| compound | space group | case | theory | largest atomic spin magnetic moment [Bohr magnetons] |
|---|---|---|---|---|
| MnSb4Se7 | C2/m, No. 12 | ↑↑↓ spin order | LDA+U | 4.439 |